{"formula": "monoclinic Sc2Ir2B", "sg": "C2/c, monoclinic", "xc": "r²SCAN", "density [g cm⁻³]": 9.96, "energy relative to competing phases [meV/atom]": 219, "E_coh [eV atom⁻¹]": 6.50, "electronic density of states at the Fermi level N(E_F) [per eV per atom]": 0.50}